Computed values

compound; space group; system; measured; theory; result
AgTe2Se; I4/mmm; -4.5% uniaxial strain along [001]; -; LDA; "average electron speed at the Fermi level 7.453 10⁵ m/s; stress along the uniaxial loading direction (positive for tension) -5.269 GPa"
aluminum antimonide (AlSb); F-43m, no. 216; -; smallest direct gap = 2.15 eV; HSEsol; theoretical minimum vertical band gap 2.179 eV